Simulation summary

rev-vdW-DF2 predicts that NbSTe (space group P-6m2) has a formation energy from the elements of -0.79 eV per atom. DFT-PBE gives Ru4N (space group Pm-3m) a computed bandgap energy of 0.00 eV. DFT-PBE predicts that Sm₂Co₂In (space group Pbam) has a formation energy from the elements of -0.23 eV per atom. DFT-PBEsol predicts that H₄AsF (space group P6₃mc) has a me* of 0.59 m_e. DFT-PBE predicts that TiMoN₂ (space group P3̄m1) (+1.5% equibiaxial strain in (0001)) has a mean atomic volume of 10.1 Å3/atom. DFT-PBEsol gives Pb₂SSe (space group Pmmn) a mean atomic volume of 27.0 Å3/atom. DFT-PBEsol predicts that W5Ge3Si7 (space group Fmm2) (+1.5% biaxial strain in the (001) plane) has a D(E) averaged from about 0.4 eV below to about 0.4 eV above EF of 0.170 states/eV per atom. PET-OMat-S (machine-learned potential) gives CoPt₃Ni₂Cu₆ (space group Pmm2) (-1.2% equibiaxial strain in (100)) a mean atomic volume of 12.5 Å3/atom. DFT (LDA) predicts that Ag₃In₃SnSb (space group Pm) (+1.2% equibiaxial strain in (010)) has a strain energy Es of 1.138 meV atom⁻¹ and an average in-plane stress (σxx + σyy)/2 (tensile > 0) of 0.527 GPa. PBE+D3(BJ) gives In2Ga2SSe3 (space group P3m1) (+1% biaxial strain in the (0001) plane) a hole conductivity effective mass (directional harmonic mean) of 0.306 m_e, a strain energy Es of 1.342 meV atom⁻¹ and an average in-plane stress (σxx + σyy)/2 (tensile > 0) of 0.876 GPa. PBE+D3(BJ) predicts that ZrHf2S4Se2 (space group P3m1) (-1% biaxial strain in the (0001) plane) has a computed smallest valence-to-conduction band gap at the same k-point of 1.181 eV. PBE+U gives Ni₃AsO₄F₃ (space group R3) a magnetization M of 0.00 μB per atom.